First-principles data

zinc-blende InP (F-43m), tungsten at the indium position, defect charge +1, spin moment 2 μ_B, concentration 1·10²⁰ cm⁻³, neglecting scattering by free electrons and holes
functional: HSE06 (partly with r2SCAN force constants) + T-matrix and Boltzmann transport
remark: the same calculation in r2SCAN missed its lab check on dopants that give free carriers; the defect's scattering is probably a little low; leaves out scattering by the defect's spin or reorientation
lattice thermal conductivity reduction at room temperature: 47 %
extra thermal resistivity at room temperature: 12 m K/kW

the reaction CH3CH2CH2* → CH3CHCH2* + H* on Si-terminated PtSi(011) (axes b < a < c)
functional: r2SCAN+rVV10//rev-vdW-DF2
remark: not checked against measurements
reaction energy E_rxn, non-interacting separate adsorbates: -0.32 eV

Cu(111) (clean surface), bis(cyclopentadienyl)cobalt adsorbed on a full inhibitor layer of acetic acid (bound by AcOH → C2H3O2* + ½ H2; 6.7 per nm²), 1.48 nm² supercell
functional: optB88-vdW//r2SCAN+rVV10
remark: not checked against measurements
adsorption energy for molecular (undissociated) adsorption, negative if favourable: -0.62 eV

MoP (P-6m2), shear displacement of 1/3[2-1-10] across the (01-10) slip plane
functional: LDA on r2SCAN geometries
remark: not checked against measurements
unstable stacking fault energy γ_usf with relaxation only normal to the slip plane: 1861 mJ/m²